Within HSE06, MgPb₆S₇ (space group No. 12) is found to have a lattice constant a of 13.19 Å, a lattice constant b of 5.915 Å, a lattice constant c of 9.290 Å, a density of 6.911 g/cm³, a mean distance to the nearest neighbour of 2.768 Å and a β of the conventional cell of 98.47 °. YTi2Ga2 (space group I4/mmm) was studied in r2SCAN, where its lattice constant a equals 4.041 Å, its lattice constant c equals 12.03 Å, its density equals 5.479 g/cm³, its mean distance to the nearest neighbour equals 2.684 Å and its shortest distance between two atoms equals 2.465 Å. Within r2SCAN+D3(BJ), In at the Ga position (In_{Ga}) (site 3 of 7) in Ga₇AlTe₂Se₆ (space group No. 156) (1 of 28 replaced) is found to have a lattice constant a of 3.848 Å, a lattice constant c of 32.65 Å, a mean distance from the doped site to its 4 nearest neighbours of 2.610 Å and a change in volume per atom of 0.596 %. Br at the Te position (Br_{Te}) (site 2 of 5) in TiPt₄Se₅Te₅ (space group No. 156) (1 of 15 replaced) was studied in r2SCAN+D3(BJ), where its lattice constant a equals 3.843 Å, its lattice constant c equals 27.75 Å, its mean distance from the doped site to its 3 nearest neighbours equals 2.755 Å and its change in volume per atom equals -0.225 %. Na₄TiO₄ (space group No. 2) was studied in r2SCAN, where its lattice constant a equals 5.728 Å, its lattice constant b equals 5.740 Å and its lattice constant c equals 8.650 Å. Within PBEsol, a (0001) film of Sc₆Sn₂O (around 10 Å in thickness, indices relative to the ordered structure's axes) is found to have a lattice constant a of 6.263 Å, a mean distance to the nearest neighbour of 2.397 Å and a height between the outermost atoms of 7.733 Å. Within r2SCAN, In₆PAs₂Sb₃ (space group No. 1) is found to have a lattice constant a of 4.454 Å, a lattice constant b of 7.741 Å and a lattice constant c of 11.78 Å. Mn substituting for Ti in ramsdellite TiO2 (space group Pnma) (1 in 16) was studied in HSE06, where its lattice constant a equals 9.414 Å, its lattice constant b equals 2.948 Å, its lattice constant c equals 4.874 Å, its mean distance from the doped site to its 6 nearest neighbours equals 1.902 Å and its change in volume per atom equals -0.737 %. Within PBEsol, BaYF₅ (space group No. 123) is found to have a lattice constant a of 3.832 Å and a lattice constant c of 6.577 Å. Within r2SCAN, Li2WPd9 (space group P4/mmm) is found to have a lattice constant a of 3.887 Å, a lattice constant c of 11.57 Å, a density of 10.98 g/cm³, a mean distance to the nearest neighbour of 2.705 Å and a mean distance from Li to its 12 nearest neighbours of 2.754 Å. MgCdSeTe (space group No. 160) was studied in HSE06, where its lattice constant a equals 4.434 Å and its lattice constant c equals 21.77 Å. Within r2SCAN, Ga5Al2P3As4 (space group P1) is found to have a lattice constant a of 3.948 Å, a lattice constant b of 6.829 Å and a lattice constant c of 11.83 Å.